AgAlSSe (R3m) by revPBE+D3(BJ) => formation energy -0.52 eV per atom
VFeSb (F-43m) by r2SCAN meta-GGA => formation energy -0.13 eV per atom